Calculated properties

crystal  symmetry  system  method  remark  result
TlAsP₂Te₆  #4  -  DFT (PBEsol)  -  mass density 6.264 g/cm^3; mean nearest-neighbor separation 2.548 angstrom; unit cell dimension a 7.125 angstrom; unit-cell parameter b 7.762 angstrom; lattice parameter c 10.61 angstrom; interaxial angle β in the conventional cell 90.19 deg
B5PAs3Sb  R3m  +1% biaxial strain in the (0001) plane  r2SCAN meta-GGA  -  directional harmonic mean hole mass ⟨1/mh*⟩⁻¹ 0.271 m_0; strain energy per atom 2.999 meV per atom; average in-plane stress (σxx + σyy)/2 (tensile > 0) 3.409 GPa
TiSTe  #156  -  r2SCAN+D3(BJ)  -  mass density 4.919 g/cm^3; mean nearest-neighbor separation 2.529 angstrom; unit cell dimension a 3.582 angstrom; average Ti-site bond length (3 nearest neighbors) 2.400 angstrom
In₃Ga₂AsSb₄  #44  -  DFT (PBEsol)  -  reflectance R at λ = 589 nm 42.63 %; 589 nm refractive index 3.931; 589 nm extinction coefficient 1.758; 193 nm refractive index 0.706; 193 nm extinction coefficient 2.125
TaNbFe  #69  -  SevenNet-l3i5 (machine-learned potential)  -  bulk modulus K 183 GPa
Ag2GaAsSe4  I-4  -  SCAN+rVV10  -  volume per atom 26 A^3/atom
Ca₃Mg₂Li₂P₄  #164  -  DFT (PBEsol)  -  volume per atom 20 A^3/atom
Rh₃CuAl₂  #156  -  mBEEF  -  volume per atom 13 A^3/atom
FeCuO₃  #148  -  TASK  -  magnetic moment 0.0 μB per atom
HgMn₂Zn₂STe₄  #1  -  r2SCAN meta-GGA  -  directional harmonic mean hole mass ⟨1/mh*⟩⁻¹ 0.247 m_0; maximum local spin moment 4.410 Bohr magnetons
Ni6Au2Sn4BiSb  P1  -  PET-OMat-S (machine-learned potential)  -  volume per atom 18 A^3/atom
YInCl₆  #15  -  r2SCAN+rVV10  doubtful  directional harmonic mean hole mass ⟨1/mh*⟩⁻¹ 1.571 m_0
PbB2ZrO6  R-3  at 8 GPa  DD-r2SCANH  -  calculated electronic band gap 6.2 eV
Li2AgIn  F-43m  -  PET-OMat-S (machine-learned potential)  -  bulk modulus K 41 GPa
BeZnPb2As4  I-42m  -  SCAN  -  density of electronic states g(E) within roughly 0.2 eV on either side of the Fermi level 0.057 states/eV per atom
Au₂AlGaSe₄  #82  -  r2SCAN meta-GGA  -  strong-absorption onset (α = 10 μm⁻¹) 1.850 eV; reflectance R at λ = 589 nm 34.10 %; 589 nm refractive index 3.520; 589 nm extinction coefficient 0.967; 193 nm refractive index 2.236; 193 nm extinction coefficient 1.760